orthorhombic VCu3Te2Se2 in #35 | r2SCAN+rVV10 | rigidity modulus: 24 GPa | Young's modulus E: 59 GPa
monoclinic Al14Mg3O24 in #8 | r2SCAN+rVV10 | effective mass of electrons: 0.41 m_e
rhombohedral Bi6O8Se in #148 | evGW0 | calculated energy band gap: 3.28 eV
Mg8AlSn7As16 in I-4 | HSEsol | volumetric mass density: 4.38 g/cc | energy relative to competing phases: 37 meV atom⁻¹
MgCd7O8 in P3m1 | DFT (r2SCAN) | rigidity modulus: 19 GPa | Young's modulus E: 54 GPa
NbWB2 in Amm2 | derived from r2SCAN, and from the RPA on the lowest face (on RPBE's orbitals, with r2SCAN's relaxation) | Gb/γs with b the interatomic spacing and γs from the RPA: 14.8
cubic Ti7HfN8 in #225 | r2SCAN+rVV10 | compression modulus: 296 GPa
Ni3Pt4Ga in I4/mmm | r2SCAN, from the Fermi surface | average Drude plasma frequency: 4.63 eV
orthorhombic ZrSc2N2 in #71 | DFT (r2SCAN) | compression modulus: 163 GPa
BaSiTeO6 in P312, (11-22) surface | DFT (r2SCAN) | surface energy per unit area: 0.89 J/m2
monoclinic GaMgAgTe3 in #8 | DFT (r2SCAN) | volumetric mass density: 5.08 g/cc | energy relative to competing phases: 29 meV atom⁻¹ | crystal binding energy relative to isolated atoms: 2.92 eV atom⁻¹
tetragonal Bi2LuO4Cl in #123 | DFT (r2SCAN) | net magnetization: 0.00 Bohr magnetons per atom
Hf2Ta2C3 in C2/m, (31-1) surface | DFT (r2SCAN) | surface energy per unit area: 2.14 J/m2
orthorhombic ZrP2 in #62, (210) face | DFT (r2SCAN) | ΔE_ads of undissociated N2 at the r²SCAN level: -0.54 eV
triclinic Sn3CoGe8Te12 in #1 | r2SCAN+rVV10 | maximum atomic magnetic moment μ_max: 1.99 μB | μ_0M_s: 0.00 T | spin polarization ratio at the Fermi energy (absolute value): 0.00 % | ferromagnetic stabilization energy relative to the lowest competing magnetic order: -9 meV per magnetic atom
tetragonal Ga2Hf in #141 | DFT (r2SCAN) | rigidity modulus: 72 GPa | Young's modulus E: 178 GPa
rhombohedral AlFe8Sc3 in #160, (01-15) face | DFT (r2SCAN) | surface energy per unit area: 2.10 J/m2
Ba5Sc6O14 in Cmc21, interstitial Al | the study of a defect (r2SCAN, against HSE06's band edges, with one trapped carrier's self-interaction removed) | defect formation energy for a midgap Fermi level, minimized over the allowed atomic chemical potentials: -2.53 eV | interstitial formation energy at mid-gap (elemental reference): -3.44 eV
MgIn16Ge7Te32 in I-4 | HSEsol | calculated energy band gap: 0.96 eV
monoclinic ZrSe3 in #11 | optB86b-vdW | net magnetization: 0.00 Bohr magnetons per atom
double perovskite WNiBa2O6, (111) face | r2SCAN+U (remark: with the NH3 split) | NH3 adsorption energy at a metal or metalloid cation site: -0.82 eV
orthorhombic Ru2YSiC in #63, (110) face | r2SCAN+rVV10 | surface energy per unit area: 2.42 J/m2
tetragonal In8Cu7AgS16 in #82 | hybrid DFT (HSE06) | net magnetization: 0.00 Bohr magnetons per atom
orthorhombic AlPt3Fe2 in #65, (021) face | DFT (r2SCAN) | vacuum work function: 4.29 eV